First-principles data

Crystal & Symmetry & Case & Method & Volume per atom [A^3/atom] \\
\hline
PbSi2C3 & P3m1 & - & MACE-MPA-0+D3(BJ) (machine-learned potential) & 12.9 \\
AlPbTe & R-3m & - & rev-vdW-DF2 & 32.3 \\
Cd2Zn3S5 & R3m & +2.4% equibiaxial strain in (0001) & PBE & 23.4 \\
Zr2TiMoS8 & P2/m & uniaxial strain ε = +1% along [100] & rev-vdW-DF2 & 20.1 \\